DFT results

Crystal & Case & Theory & Remark & Result \\
\hline
gas-phase reaction HfH4 → HfH3 + H & - & a collision-limit estimate on CCSD(T)//PBE0-D3(BJ) & not checked against measurements & maximum possible log10 k∞ at 200 °C, k∞ in s⁻¹ -19.7; maximum possible log10 k∞ at 300 °C, k∞ in s⁻¹ -13.2; maximum possible log10 k∞ at 400 °C, k∞ in s⁻¹ -8.7 \\
underdense amorphous InGaZnO$_4$ of density 5.24 g/cm³ & O atom (bonded to 1 In and 2 Zn; 2.97 Å from the defect) at an O vacancy holding one H (charge -1; as H on metal; the missing O was bonded to 2 Ga and 1 Zn; nearest metals Ga at 1.8 Å, Zn at 2.0 Å, Ga at 2.8 Å, Zn at 3.1 Å and Zn at 3.6 Å) & LAK on r²SCAN geometries & such values missed their lab check; a learned potential made the glass; it may ionize in a larger cell; metals trap two of the electrons, and in HSE06 such forms are almost never as stable as charge +1 & ¹⁷O C_Q 2.68 MHz \\
clean Mo(110) surface & reaction HfCl4 → HfCl3* + Cl* at a full inhibitor layer of acetic acid (bound by AcOH → C2H3O* + O* + ½ H2; 3.9 per nm²), 1.54 nm² cell & optB88-vdW//r²SCAN+rVV10 & not checked against measurements & reaction energy before product desorption, relative to the separated reactants -2.20 eV \\
(101)-oriented α-cristobalite SiO$_2$ with a single-silanol surface concentration of 4.9 × 10¹⁴ cm⁻² & Cl atom (bonded to Nb; Cl-Nb 2.36 Å; one of 4 alike) of intact adsorbed NbCl5, coverage 0.61 per nm² & PBEsol ΔSCF on r²SCAN+rVV10 geometries & its lab check passed, but had no case like this & Cl 2p3/2 XPS peak position on a binding-energy scale zeroed at the adsorbate-free surface's vacuum level and calibrated with one measured line 204.65 eV \\
amorphous HfO$_2$ with 6.7 OH/nm² & reaction O-H* + WF6 → O-WF5* + HF, 1.19 nm² cell & ωB97M-V//r²SCAN+rVV10 & r2SCAN+rVV10 missed its lab check on barriers; a higher saddle may lie on the way; a lower path may exist; includes a rearrangement of the surface; one patch of a glass that a learned potential made & activation energy E$_a$ referenced to the adsorbed state 1.30 eV \\
diffusion of the interstitial H along the Σ19 (331)[1-10] symmetric tilt grain boundary in diamond-cubic Si & charge +1 & HSE06 & not checked against measurements; no finite-size charge correction & energy barrier to migration along [1-10] 0.75 eV; energy barrier to migration along [11-6] 0.93 eV; lowest-direction migration energy relative to bulk 0.25 eV \\
tetragonal (P42/nmc) ZrO2 with Nd on 6.25% of the cation sites and compensating vacancies on 1.56% of the O sites & stress-free, one quasi-random Zr30Nd2O63 cell & LDA & the same calculation in r2SCAN+rVV10 missed its lab check; the cell is held, and may deform if free & average clamped static dielectric constant 37.2; minimum principal value of the static relative permittivity tensor at fixed strain 28.7; median principal value of the static relative permittivity tensor, constant strain 34.7; highest principal component of the static clamped-strain permittivity 48.3 \\
solid Ni(C10H20N3S2)2 (C10H20N3S2 has SMILES CCN(CC)C(=S)N=C([S-])N(CC)CC) & molecular crystal, space group P-1, 2 formula units per primitive cell & rev-vdW-DF2 & - & average Ni–S bond length 2.162 Å; shortest nonbonded H...H distance between molecules 2.00 Å; shortest intermolecular S···H distance 2.81 Å; shortest intermolecular C···H distance 2.71 Å; shortest intermolecular Ni···C distance 3.84 Å \\